Calculated properties

At the PBEsol level, a 2-atom Fe cluster on monolayer MoSe2 (lowest form found, unreacted with the surface) (remark: the same calculation in r2SCAN+rVV10 missed its lab check; rests on an intact structure that is metastable against reacting with the surface; the flat form isn't level) shows an energy released per atom when isolated adatoms aggregate into the cluster (positive if exothermic) of 0.13 eV, an E_detach (one atom to an isolated adatom) of 0.27 eV, an E_form per atom (vs. bulk metal) of 3.12 eV and a binding energy per atom relative to free atoms (positive = bound) of 2.54 eV. According to r2SCAN+rVV10, a supported Re_3 cluster on the θ-TaN(0001) surface with a complete NH layer in the next N positions (most stable structure located, not reacted with the substrate) (remark: this method missed its lab check; a much lower form may have been missed; rests on an intact structure that is metastable against reacting with the surface; the program warned about an electronic state; the slab's magnetism may be an artefact; an idealized termination) has an energy released per atom when isolated adatoms aggregate into the cluster (positive if exothermic) of 1.32 eV, an E_detach (one atom to an isolated adatom) of 2.71 eV, an E_form per atom (vs. bulk metal) of 3.38 eV and a binding energy per atom relative to free atoms (positive = bound) of 4.58 eV. According to rev-vdW-DF2, Bi_4 on clean GaAs(110) (most stable structure located, not reacted with the substrate) (remark: the same calculation in r2SCAN+rVV10 missed its lab check) has an energy released per atom when isolated adatoms aggregate into the cluster (positive if exothermic) of 0.75 eV, an E_detach (one atom to an isolated adatom) of 1.67 eV, a binding energy per atom relative to free atoms (positive = bound) of 2.79 eV and an energy required to break up into separate 2- and 2-atom clusters on the surface of 1.82 eV. At the rev-vdW-DF2 level, Mn5 on S-deficient monolayer MoS2 (freestanding, one S vacancy per 16 top S sites) (most stable structure located, not reacted with the substrate) (remark: the same calculation in r2SCAN+rVV10 missed its lab check; each separated part has a vacancy of its own; rests on an intact structure that is metastable against reacting with the surface) shows an energy released per atom when isolated adatoms aggregate into the cluster (positive if exothermic) of -0.85 eV, an E_detach (one atom to an isolated adatom) of -1.00 eV and an energy required to break up into separate 3- and 2-atom clusters on the surface of 0.17 eV. According to PBEsol, a 6-atom Zn cluster on Mo(110) (lowest form found, unreacted with the surface) (remark: the same calculation in r2SCAN+rVV10 missed its lab check) has an energy released per atom when isolated adatoms aggregate into the cluster (positive if exothermic) of 0.24 eV, an E_detach (one atom to an isolated adatom) of 0.33 eV, an E_form per atom (vs. bulk metal) of -0.48 eV, a binding energy per atom relative to free atoms (positive = bound) of 2.06 eV, an energy required to break up into separate 4- and 2-atom clusters on the surface of 0.49 eV and an energy required to break up into separate 3- and 3-atom clusters on the surface of 0.49 eV. According to PBEsol, Re_3 on clean InP(110) (energetically lowest form found, including reactive binding to the surface) (remark: the same calculation in r2SCAN+rVV10 missed its lab check; may include a change of the surface itself; an atom lies within the surface; it reacts with the surface, and a lower structure may well be missing) has an energy released per atom when isolated adatoms aggregate into the cluster (positive if exothermic) of 1.40 eV, an E_form per atom (vs. bulk metal) of 1.76 eV and a binding energy per atom relative to free atoms (positive = bound) of 7.03 eV.